{"compound": "β-Si3N4(0001) with 6.0 NH2/nm² and 6.0 NH/nm²", "system": "band of the skeletal bend at CH bonded to two C (the 2nd highest in wavenumber of 3 such; one mode per cell) at the reacting site after the step N-H* + SiPh(OMe)3 → N-SiPh(OMe)2* + MeOH, 1.5 nm² surface cell", "method": "DFT (PBEsol)", "remark": "not checked against measurements; the product may have lower forms; rough, from few k-points", "infrared band strength per cell, summed over the two in-plane axes [km/mol]": 14}
{"compound": "hydroxylated monoclinic HfO2(-111), with 2.3 terminal OH and 2.3 bridging OH per nm²", "system": "band of the C-C stretch of CH2 bonded to C and Si (mixed with the rock of CH3 bonded to C; wag of CH2 bonded to C and Si; the higher in wavenumber of 2 such; one mode per cell) at the reacting site after the step O-H* + Si(nPr)Cl3 → O-Si(nPr)Cl2* + HCl, 1.3 nm² cell", "method": "DFT (PBEsol)", "remark": "not checked against measurements; the product may have lower forms", "absolute IR intensity A per cell (E-field perpendicular to the surface) [km/mol]": 7.1}
{"compound": "bare (0001)-oriented Ru", "system": "band of the O-C stretch of CH2 bonded to O and Ru (mixed with the wag of CH2 bonded to O and Ru; one mode per cell) at the reacting site after the step OMe* → H2C=O* + H* (earlier: OMe is adsorbed alone), 1.0 nm² surface cell", "method": "DFT (PBEsol)", "remark": "not checked against measurements; the product may have lower forms", "absolute IR intensity A per cell (E-field perpendicular to the surface) [km/mol]": 1.8}
{"compound": "SiO2(101) (α-cristobalite, 4.9 single silanols/nm²)", "system": "band of the antisymmetric C-H stretch of CH3 bonded to Si (6 modes per cell) at the reacting site before the step O-SiMe3* + ZnEt2 → O-ZnEt* + SiMe3Et (earlier: SiMe3(NMe2) binds at O-H and loses NMe2 as HNMe2), 1.6 nm² surface cell", "method": "DFT (PBEsol)", "remark": "not checked against measurements", "absolute IR intensity A per cell (E-field perpendicular to the surface) [km/mol]": 7.7}